Computed values

At the rev-vdW-DF2 level, Ga4TeSe2S (Cm) shows a shortest Se nearest-neighbour distance of 2.464 Å and a maximum first-shell bond length around selenium of 2.472 Å. At the PBEsol level, Pb4SSe2Te (Cm) shows a shortest Se nearest-neighbour distance of 3.045 Å and a maximum first-shell bond length around selenium of 3.096 Å.